Computed values

compound, symmetry, theory, formation energy [eV/atom]
Mg2FeO4, Cmmm, r²SCAN+U, -2.30
MgMn2I6, #162, r²SCAN+U+rVV10, -0.97